DFT results

We ran r²SCAN+rVV10 on a C atom (bonded to O and Mo; C-O 1.14 Å, C-Mo 2.06 Å; one of 2 alike) of intact adsorbed Mo(CO)6 on pristine AlN(101̄0) (coverage 1.08 × 10¹⁴ cm⁻²) (remark: a bond of the surface opens) and found that its Δz above the uppermost heavy atom of the adsorbate-free surface is 4.5 Å.
When a Cl atom (bonded to Ta; Cl-Ta 2.26 Å; one of 2 alike) of intact adsorbed TaCl5 on fluorinated monoclinic HfO2(-111), with 18.3 F per nm² (coverage 0.76 per nm²) is calculated with r²SCAN+rVV10 (remark: the surface is metastable, as it has a lower form; partly dissociated, with a bond stretched by over 18%; a bond of the surface opens), the Δz above the uppermost heavy atom of the adsorbate-free surface is 4.3 Å.